{"formula": "Mo on Pd's site in amorphous Pd80Si20", "case": "mean over sites", "xc": "PBEsol on r2SCAN geometries", "remark": "not checked against measurements; a learned potential made the glass; only 1 site gave a value; sites were chosen for an easy hop of the host's atom", "E_bind to an adjacent Pd vacancy (> 0 for attraction) [eV]": -0.20}